First-principles data

- HfZrSn2Se4Te4 (space group C2/m): r2SCAN+D3(BJ) mean distance from Hf to its 6 nearest neighbours 2.868 Å, mean distance from Zr to its 6 nearest neighbours 2.887 Å